Simulation summary

Q: What does MACE-MPA-0+D3(BJ) (machine-learned potential) give for Cl substituting for Se in In2SeS [R3m] (1 in 7)?
A: The substitution energy is -0.74 eV.

Task: estimate the PET-OMat-S+D3(BJ) (machine-learned potential) result for the point defect $\mathrm{P_{S}}$ (site 1 of 3) in Mo$_{2}$S$_{3}$Se [#164] (1 in 18).
Answer: substitution energy 1.55 eV

Task: estimate the SevenNet-l3i5+D3(BJ) (machine-learned potential) result for the point defect $\mathrm{W_{Mo}}$ (next to 6 Te) in MoSeTe [#187] (1 in 8).
Answer: substitution energy 0.60 eV

Q: What does DFT (r2SCAN) give for the point defect $\mathrm{Sb_{Si}}$ in beta-Y$_{2}$Si$_{2}$O$_{7}$ [#12] (1 in 6) (remark: doubtful: it includes the strain energy of another functional's geometry)?
A: The substitution energy is 6.66 eV.

Q: What does DFT (PBE) give for N substituting for O (next to 1 Ir and 2 Pt) in IrPtO4 [P-421m] (1 in 16)?
A: The substitution energy is 1.87 eV.

Q: What does DFT (PBEsol) give for the point defect $\mathrm{Sb_{Pb}}$ (site 6 of 6) in Pb$_{6}$SSe$_{3}$Te$_{2}$ [#156] (1 in 18)?
A: The substitution energy is 1.22 eV.

Q: What does PET-OMAD-S (machine-learned potential) give for the point defect $\mathrm{As_{S}}$ in a sheet of WS$_{2}$ (1 in 24)?
A: The substitution energy is 1.48 eV.

Task: estimate the MACE-MPA-0 (machine-learned potential) result for P substituting for O (site 1 of 3) in PbTiO3 [Pmm2] (under +0.75% of biaxial strain in the (100) plane, 1 in 18).
Answer: substitution energy 5.76 eV

Q: What does AM05 give for the point defect $\mathrm{As_{Si}}$ (next to 4 Si) in Si$_{3}$C [#115] (under +1.2% of biaxial strain in the (001) plane, 1 in 24) (remark: doubtful: it includes the strain energy of another functional's geometry)?
A: The substitution energy is -0.28 eV.

Q: What does DFT (LDA) give for the point defect $\mathrm{As_{Se}}$ (2-fold site) in LiPSe$_{2}$ [#9] (under +2.4% of biaxial strain in the (100) plane (on the ordered crystal's own axes), 1 in 16) (remark: doubtful: it includes the strain energy of another functional's geometry)?
A: The substitution energy is 1.27 eV.

Q: What does DFT (PBEsol) give for P substituting for O (site 4 of 4) in BaSrTi2O6 [Pm] (1 in 18)?
A: The substitution energy is 7.58 eV.

Task: estimate the r2SCAN+rVV10 result for the point defect $\mathrm{Pb_{Ga}}$ in alpha2-Ti$_{3}$Ga (1 in 6).
Answer: substitution energy 1.08 eV

Task: estimate the DFT (PBEsol) result for the point defect $\mathrm{Zn_{Ga}}$ (next to 3 As and 1 Sb) in Ga$_{3}$AsSb$_{2}$ [#156] (1 in 12).
Answer: substitution energy 0.30 eV

Q: What does DFT (r2SCAN) give for Si substituting for C (site 3 of 3) in Hf2Ti4C3N3 [P1] (1 in 6)?
A: The substitution energy is 3.78 eV.

Task: estimate the DFT (PBEsol) result for the point defect $\mathrm{Bi_{Sn}}$ (site 1 of 3) in SnSiC$_{2}$ [#156] (1 in 9).
Answer: substitution energy 2.74 eV

Q: What does PET-OMat-S (machine-learned potential) give for the point defect $\mathrm{Fe_{Pt}}$ in PtNiCu$_{6}$ [#123] (1 in 4)?
A: The substitution energy is 1.27 eV.